DFT results

* Co5Ni (space group P4/mmm, tetragonal): DFT (r2SCAN) crystal density 9.071 g/cm^3, mean nearest-neighbour distance 2.474 Å, a-axis length 2.478 Å, c-axis lattice parameter 10.54 Å, mean bond length between the Co site and its 12 nearest neighbours 2.479 Å
* Ca2AuBi (space group Fm-3m, cubic), -1.5% equibiaxial strain in (001): hybrid DFT (HSE06) crystal density 7.505 g/cm^3, mean nearest-neighbour distance 3.269 Å, minimum first-shell coordination distance d_min of Au 3.269 Å, maximum first-shell bond length around gold 3.269 Å, out-of-plane strain normal to (001) 0.615 %
* LuScB2O6 (space group R-3, rhombohedral): DFT (r2SCAN) crystal density 5.243 g/cm^3, mean nearest-neighbour distance 1.541 Å, a-axis length 4.851 Å, c-axis lattice parameter 15.74 Å, Lu–neighbour distance averaged over the 6 closest atoms 2.245 Å, Sc–neighbour distance averaged over the 6 closest atoms 2.126 Å
* AgGeSeF (space group P4/nmm, tetragonal): DFT (r2SCAN) crystal density 6.567 g/cm^3, mean nearest-neighbour distance 2.576 Å, a-axis length 3.891 Å, c-axis lattice parameter 9.300 Å, mean bond length between the Ge site and its 4 nearest neighbours 2.381 Å
* ordered Zn0.5Hg0.5S0.25Te0.75 (space group R3m, rhombohedral): DFT (PBEsol) crystal density 6.818 g/cm^3, mean nearest-neighbour distance 2.566 Å, a-axis length 4.339 Å, c-axis lattice parameter 42.42 Å, mean bond length between the Zn site and its 4 nearest neighbours 2.599 Å
* RbCaSb (space group P4/nmm): hybrid DFT (HSE06) crystal density 3.308 g/cm^3, mean nearest-neighbour distance 3.363 Å, a-axis length 5.396 Å, c-axis lattice parameter 8.529 Å, mean bond length between the Sb site and its 4 nearest neighbours 3.173 Å
* W2Cu (space group Fmmm): DFT (r2SCAN) crystal density 16.29 g/cm^3, mean nearest-neighbour distance 2.634 Å, a-axis length 3.244 Å, b-axis lattice constant 4.228 Å, c-axis lattice parameter 12.82 Å, mean bond length between the Cu site and its 14 nearest neighbours 2.824 Å
* ordered Ga0.5In0.5AlO3 (space group P-3m1, trigonal): hybrid DFT (HSE06) crystal density 5.474 g/cm^3, mean nearest-neighbour distance 1.910 Å, a-axis length 3.152 Å, c-axis lattice parameter 11.79 Å, mean bond length between the Ga site and its 6 nearest neighbours 2.055 Å
* Ba2Mg (space group I4/mmm, tetragonal): DFT (PBEsol) crystal density 3.568 g/cm^3, mean nearest-neighbour distance 3.684 Å, a-axis length 4.328 Å, c-axis lattice parameter 14.86 Å, mean bond length between the Mg site and its 8 nearest neighbours 3.684 Å
* NbWSe4 (space group P2/m, monoclinic): rVV10 crystal density 7.399 g/cm^3, mean nearest-neighbour distance 2.603 Å, a-axis length 5.936 Å, b-axis lattice constant 3.428 Å, c-axis lattice parameter 6.835 Å, cell angle beta (conventional cell) 107.0 degrees
* ordered In0.5Al0.5Sb (space group R3m, rhombohedral): hybrid DFT (HSE06) crystal density 4.980 g/cm^3, mean nearest-neighbour distance 2.722 Å, a-axis length 4.495 Å, c-axis lattice parameter 44.06 Å, mean bond length between the Sb site and its 4 nearest neighbours 2.754 Å
* CdMg2Se3 (space group Immm, orthorhombic): DFT (r2SCAN) crystal density 5.141 g/cm^3, mean nearest-neighbour distance 2.747 Å, a-axis length 3.927 Å, b-axis lattice constant 5.550 Å, c-axis lattice parameter 11.79 Å, mean bond length between the Cd site and its 6 nearest neighbours 2.811 Å
* Sn3PbSi (space group R3m, rhombohedral): DFT (r2SCAN) crystal density 5.918 g/cm^3, mean nearest-neighbour distance 2.732 Å, a-axis length 4.529 Å, c-axis lattice parameter 56.07 Å, mean bond length between the Pb site and its 4 nearest neighbours 2.835 Å
* CaAlNbIr2 (space group I-4m2, tetragonal): DFT (r2SCAN) crystal density 9.386 g/cm^3, mean nearest-neighbour distance 2.692 Å, a-axis length 4.166 Å, c-axis lattice parameter 11.10 Å, mean bond length between the Al site and its 4 nearest neighbours 2.562 Å
* Heusler ScPd2Sn, uniaxially strained by +2% along [001]: DFT (r2SCAN) crystal density 8.925 g/cm^3, mean nearest-neighbour distance 2.834 Å, minimum first-shell coordination distance d_min of Sn 2.834 Å, maximum first-shell bond length around tin 2.834 Å, ⟨ε_⊥⟩ -0.885 %
* ZnGa2SiN4 (space group I-42m, tetragonal): DFT (r2SCAN) crystal density 5.562 g/cm^3, mean nearest-neighbour distance 1.835 Å, a-axis length 4.473 Å, c-axis lattice parameter 8.623 Å, mean bond length between the Ga site and its 4 nearest neighbours 1.944 Å
* SnZrI5Cl (space group P1, triclinic): DFT (PBEsol) crystal density 4.873 g/cm^3, mean nearest-neighbour distance 2.754 Å, a-axis length 7.215 Å, b-axis lattice constant 7.271 Å, c-axis lattice parameter 7.738 Å, average nearest-neighbor distance for chlorine atoms 2.375 Å
* Pt2CuLi (space group Fm-3m, cubic): DFT (r2SCAN) crystal density 14.65 g/cm^3, mean nearest-neighbour distance 2.569 Å, a-axis length 5.933 Å, mean bond length between the Li site and its 8 nearest neighbours 2.569 Å
* KLu2NbO6 (space group R3, rhombohedral): DFT (r2SCAN) crystal density 6.833 g/cm^3, mean nearest-neighbour distance 2.094 Å, a-axis length 5.655 Å, c-axis lattice parameter 15.21 Å, mean bond length between the K site and its 3 nearest neighbours 2.541 Å
* LiCd2InTeSe3 (space group Cm, monoclinic): hybrid DFT (HSE06) crystal density 5.055 g/cm^3, mean nearest-neighbour distance 2.622 Å, a-axis length 8.734 Å, b-axis lattice constant 8.777 Å, c-axis lattice parameter 7.462 Å, cell angle beta (conventional cell) 125.2 degrees
* TaTiHf3NbSi4 (space group Pm): DFT (r2SCAN) crystal density 9.647 g/cm^3, mean nearest-neighbour distance 2.556 Å, a-axis length 6.773 Å, b-axis lattice constant 3.633 Å, c-axis lattice parameter 6.783 Å, cell angle beta (conventional cell) 90.36 degrees
* In2GaBP4 (space group Pmm2, orthorhombic): DFT (r2SCAN) crystal density 4.424 g/cm^3, mean nearest-neighbour distance 2.236 Å, a-axis length 3.807 Å, b-axis lattice constant 7.638 Å, c-axis lattice parameter 5.604 Å, mean first-shell distance at the P site 2.257 Å
* HfTe2 (space group R-3m): r²SCAN+D3(BJ) crystal density 7.682 g/cm^3, mean nearest-neighbour distance 2.881 Å, a-axis length 3.972 Å, mean bond length between the Hf site and its 6 nearest neighbours 2.882 Å
* ordered Mg0.5Zn0.5Te0.25S0.75 (space group Cm, monoclinic): DFT (r2SCAN) crystal density 3.587 g/cm^3, mean nearest-neighbour distance 2.412 Å, a-axis length 13.52 Å, b-axis lattice constant 4.020 Å, c-axis lattice parameter 6.985 Å, cell angle beta (conventional cell) 100.5 degrees
* Ga3AlN3Sb (space group Amm2, orthorhombic): DFT (r2SCAN) crystal density 5.679 g/cm^3, mean nearest-neighbour distance 2.041 Å, a-axis length 3.264 Å, b-axis lattice constant 7.070 Å, c-axis lattice parameter 10.13 Å, mean bond length between the N site and its 4 nearest neighbours 2.036 Å
* ordered CuIn0.5Ga0.5S2 (space group I-4, tetragonal): DFT (r2SCAN) crystal density 4.594 g/cm^3, mean nearest-neighbour distance 2.323 Å, a-axis length 5.416 Å, c-axis lattice parameter 10.84 Å, mean bond length between the S site and its 4 nearest neighbours 2.348 Å
* Ca6HfO8 (space group Fm-3m, cubic): hybrid DFT (HSE06) crystal density 4.186 g/cm^3, mean nearest-neighbour distance 2.251 Å, a-axis length 9.538 Å, Ca–neighbour distance averaged over the 6 closest atoms 2.396 Å
* Al3As2Bi (space group P3m1): DFT (PBEsol) crystal density 4.749 g/cm^3, mean nearest-neighbour distance 2.503 Å, a-axis length 4.162 Å, c-axis lattice parameter 10.25 Å, mean bond length between the Bi site and its 4 nearest neighbours 2.665 Å
* RbSi2N2I3 (space group Pmmn, orthorhombic): DFT (PBEsol) crystal density 4.701 g/cm^3, mean nearest-neighbour distance 2.282 Å, a-axis length 6.338 Å, b-axis lattice constant 19.16 Å, c-axis lattice parameter 3.201 Å, mean first-shell distance at the Si site 1.712 Å
* In2Ga2AlAs4P (space group Cm): DFT (r2SCAN) crystal density 4.953 g/cm^3, mean nearest-neighbour distance 2.463 Å, a-axis length 21.31 Å, b-axis lattice constant 4.092 Å, c-axis lattice parameter 5.802 Å, cell angle beta (conventional cell) 105.7 degrees
* CsAg2CeCl6 (space group R3, rhombohedral): DFT (PBEsol) crystal density 4.168 g/cm^3, mean nearest-neighbour distance 2.767 Å, a-axis length 7.068 Å, c-axis lattice parameter 19.38 Å, mean bond length between the Ag site and its 6 nearest neighbours 2.723 Å
* SrCl2 (space group P-3m1): r²SCAN+D3(BJ) crystal density 2.788 g/cm^3, mean nearest-neighbour distance 2.903 Å, a-axis length 4.409 Å, mean bond length between the Sr site and its 6 nearest neighbours 2.903 Å; vs experiment: SrCl2 (fluorite, Fm-3m): density 3.052 g/cm³ (300 K, X-ray)